First-principles data

[DD-PBE0] one H atom captured in an O vacancy in a-InSnZnO_x (In:Sn:Zn = 4:1:1) (remark: a learned potential made the glass; not checked against measurements; leaves out levels buried in the valence band; some of its traps are shallow in r2SCAN, and may ionise in a larger cell): standard deviation over sites of the occupied Kohn-Sham defect level, charge -1 = 0.61 eV
[r2SCAN+rVV10] HfO2:Y (Pca2₁, 6.25% cation-site substitution, 1.56% of O sites vacant for charge balance), (111) epitaxial film, biaxial strain of +2%, alloy modelled by one Hf30Y2O63 SQS, spatially uniform switching where the spacer layers turn polar and the polar layers turn into spacers: average anion displacement relative to the cations = 0.480 angstrom, mean effective charge of an anion over its switching displacement = -1.93 e
[HSE06 on r2SCAN geometries] silicon (space group Fd-3m), niobium replacing silicon at the Shockley partial of 90° character, Burgers vector 1/6⟨112⟩, line along ⟨110⟩, glide plane (111), core structure: glide set, with the double-period reconstruction, one defect per 15.4 Å of line (remark: the same calculation in r2SCAN missed its lab check): Eb to the dislocation (Eb > 0 attractive), EF − E_VBM = 0.09 eV = 1.31 eV, Eb to the dislocation (Eb > 0 attractive), EF − E_VBM = 0.97 eV = 1.33 eV
[DFT-PBEsol] a single Ni adatom on Ru(10-10) (remark: the same calculation in r2SCAN+rVV10 missed its lab check on barriers): lowest hopping diffusion barrier = 0.376 eV, hopping diffusion barrier along the second easiest direction = 1.091 eV
[DFT-r2SCAN] amorphous Ga-Zn oxide (Ga:Zn = 1:1), O atom (bonded to 2 Ga and 1 Zn; 3.52 Å from the defect) at interstitial H (charge -1; as H on metal; nearest metals Ga at 1.6 Å, Zn at 2.2 Å, Ga at 2.5 Å, Zn at 2.9 Å and Zn at 3.0 Å) (remark: not checked against measurements; a learned potential made the glass; usually not the lowest form at this charge; without the cell's charged background, about 0.2 eV higher per unit of positive charge; with the core hole its sign may differ): O 1s binding energy shift without final-state effects, relative to the O average in the defect-free film = -0.63 eV, O 1s binding energy shift in the initial-state approximation, relative to the same atom without the defect = -0.23 eV
[DFT-r2SCAN] initially bare W(110), then modified (added Cl: 7.1 per nm²), recoil ejection of W from the surface, kick along the outward normal to the W atom, which has 10 W-W and 2 W-Cl bonds to the surface and lies 1.93 Å below the highest atom, 0.85 nm² cell at 0 K: average W-W bond length to the surface before the kick = 2.91 angstrom, average W-Cl bond length to the surface before the kick = 2.67 angstrom, atoms-in-molecules (AIM) charge on the kicked W before the impulse = 0.23 e, mean Bader charge on the bonded Cl neighbors before the kick = -0.58 e, mean Bader charge on the bonded W neighbors before the kick = 0.16 e
[DFT-r2SCAN] amorphous multicomponent oxide with In, Ga and Zn cations in a mole ratio of 4:1:1, O atom (bonded to 2 In and 1 Ga at 1.89 to 2.24 Å), undefected host, quenched structure no. 5 (remark: such values missed their lab check; a learned potential made the glass): ¹⁷O quadrupolar coupling constant C_Q = 4.84 MHz, asymmetry ηQ of the quadrupole coupling tensor = 0.57
[r2SCAN-D4/SMD//B3LYP-D4] Si-Si bond breaking in SiF2-Si by F⁻/NH4⁺ in water, edge site, ten-atom Si cage with H termination, (100)-face cluster model, 3 additional explicit water molecules, 1 M preassociated etchant, alternative associative pathway, not the lowest path found (remark: this method missed its lab check; rough, as a constrained structure stands in for a saddle): effective activation Gibbs energy at 25 °C (maximum rise above the lowest preceding minimum, reactants included) = 45.2 kJ mol⁻¹
[r2SCAN+rVV10] amorphous La2Si2O7, reaction La-O + CH3OH → La-OCH3 + H-O of one molecule with one La-O bond, at one 2.16 Å bond picked for a low transition state and for a low product, with the attacked La bonded to 6 O, and the leaving O to 3 La at angles of 127° and 138° to the bond (remark: not checked against measurements; a learned potential made the glass; other bonds change too; the search is unsure in glasses with a metal; the starting state may be no true minimum): pre-reactive complex energy relative to the separated reactants (free molecule and empty glass) = -1.10 eV
[HSE06 (partly with r2SCAN force constants) + T-matrix] beta-silicon nitride, gallium atom occupying a silicon lattice site, uncharged, spin magnetic moment 1 μB (remark: not checked against measurements; leaves out scattering by the defect's spin or reorientation; this method makes the pure crystal's conductivity far too high): frequency of the lowest phonon-scattering resonance, sharp or broad, determined from scattering phase shifts = 4.9 THz
[r2SCAN with a full core hole] amorphous In-Ga-Zn oxide (In:Ga:Zn = 3:1:1), O atom (of a hydroxyl; neighbours Zn at 1.98 Å (which has 4 O), In at 2.10 Å (5 O); H at 0.973 Å; 0.97 Å from the defect) at interstitial H (charge +1; as a hydroxyl; nearest metals Zn at 2.4 Å, In at 2.6 Å, In at 2.7 Å, In at 2.8 Å and In at 3.4 Å), 1 eV broadening, energy scale calibrated to ZnO's measured peak (remark: not checked against measurements; a learned potential made the glass): O K-edge peak absorption cross section (single peak) = 1.52 Mb
[DFT-HSE06] HZO (space group Pc), tungsten atom occupying a hafnium lattice site, polar orthorhombic phase, Hf and Zr in alternate (001) planes, charge -2, spin 1, about C1 symmetry, nucleus: O with 1 Hf at 2.10 Å, 1 W at 2.10 Å and 2 Zr at 2.14 to 2.20 Å, 2.1 Å from the atom with the most spin (remark: this charge is never the stable one): isotropic part of the ¹⁷O hyperfine tensor = 1.19 MHz, axial component of the ¹⁷O hyperfine tensor, (A∥ − A_iso)/2 = 2.38 MHz, ¹⁷O quadrupolar coupling constant CQ = -1.35 MHz, asymmetry of the EFG tensor = 0.58, spin density integrated over the atom's Voronoi cell = 0.048 electrons, p contribution to the site's PAW-sphere spin magnetisation = 0.007 electrons